compound & symmetry & system & method & remark & result \\
\hline
RbBr2Cl & Cm & (010) surface, 7.7 Å film & DFT (PBEsol) & - & ⟨d$_{NN}$⟩ 2.650 Å; minimum distance between any two atoms 2.448 Å \\
Hf$_2$Pt$_2$GaBi & I$\bar{4}$2d & - & DFT (PBEsol) & without LO-TO splitting & top zone-centre optical mode 191 1/cm \\
CdCN$_2$ & R$\bar{3}$m & titanium substitutional on cadmium, substitution level 1/16 & r²SCAN+rVV10 & - & net spin magnetisation per cell 2 μB; maximum site-projected spin moment 1.302 μB \\
Zn$_2$Si$_2$P$_3$Sb & C2 & - & HSE06 hybrid DFT & - & incompressibility 80 GPa \\
Ti$_2$Pd$_2$InGa & P$\bar{6}$m2 & neutral gallium monovacancy, simulation box of 36 atoms & HSE06 hybrid DFT & - & density of states within about 0.4 eV of the Fermi energy 0.535 states/eV per atom \\
Ta$_2$Nb$_7$ & C2/m & - & HISS & - & calculated band-gap energy 0.00 eV \\
Y5RuCu4 & P4/mmm & (110) surface, 7.2 Å film & HSE06 hybrid DFT & doubtful: it includes the strain energy of another functional's geometry & surface energy 1.26 J/m² \\
TiCo6Al5 & Cmmm & (010) surface, 12.0 Å film & HSE06 hybrid DFT & doubtful: it includes the strain energy of another functional's geometry & surface energy 2.13 J/m² \\
Fe$_6$PtPdNi$_2$ & P4mm & - & DFT (PBEsol) & - & ΔE$_f$ -0.01 eV atom⁻¹ \\
Al$_2$Si$_2$S$_5$O & Cm & - & r2SCAN meta-GGA & - & harmonic mean of the directional hole effective masses 0.618 m_e; G$_{VRH}$ 51.97 GPa; Young's modulus E in the Hill approximation 129.4 GPa; mixing energy relative to AlSiO$_3$ and AlSiS$_3$ in the P$\bar{3}$1m structure 75.40 meV/atom; VRH Poisson's ratio 0.245; polycrystalline longitudinal sound velocity 7.540 km s⁻¹ \\
Mn$_3$P(001) slab & Cmcm & t$_{film}$ = 8.6 Å & r²SCAN+rVV10 & not the ground state & magnetic moment per atom 2.65 μ_B/atom \\
W$_2$AlGaSe$_8$ & Cm & - & r2SCAN meta-GGA & - & volume per atom 21.9 Å3/atom \\
BaCa$_2$Mg & - & slab cut parallel to the (110) plane, film thickness ~12 Å, plane indexed on the ordered lattice, La replacing the outermost Ca atoms & r2SCAN meta-GGA & doubtful & density of states within about 0.2 eV of the Fermi energy 1.221 states/eV per atom \\
NaYTl$_2$Cl$_6$(11$\bar{2}$0) slab & R$\bar{3}$ & t$_{film}$ = 15.0 Å & HSE06 hybrid DFT & - & surface energy 0.23 J/m² \\
GaAl$_4$AsSb$_4$ & R3m & - & HSE06 hybrid DFT & doubtful: it includes the strain energy of another functional's geometry & ΔE$_f$ -0.30 eV atom⁻¹ \\
Sc$_3$RhAl$_3$Si$_2$(10$\bar{1}$0) slab & P$\bar{6}$2m & t$_{film}$ = 11.4 Å & r2SCAN meta-GGA & - & surface energy 1.56 J/m² \\